Simulation summary

According to HSE06, substitutional tantalum on the aluminum site in B3 AlSb has a zero-phonon energy for electron capture at a centre of charge +1 of 1.41 eV, a d_FC (electron capture, initial charge state +1) of 0.09 eV, a luminescence peak if a centre of charge +1 captures an electron radiatively of 1.32 eV and a full width at half maximum of the emission band at 300 K for electron capture at charge +1 of 0.16 eV. According to r2SCAN with HSE06 band edges, interstitial arsenic in cubic GaP (with the pure elements as reservoirs) (remark: a lower state may be missing; not checked against measurements) has a formation energy for E_F in the middle of the band gap of 4.34 eV and a most stable charge state with the Fermi level at midgap of 0.00 e.